Q: What does the RPA on the rivals' mixture (on r²SCAN's orbitals) give for quartz-type AlAsO4?
A: The energy relative to the competing phase assemblage in the random-phase approximation is -88 meV per atom.

Q: What does the RPA on the rivals' mixture (on r²SCAN's orbitals) give for monoclinic Al10Ga3O17 (space group C2/m, No. 12)?
A: The energy relative to the competing phase assemblage in the random-phase approximation is 114 meV per atom.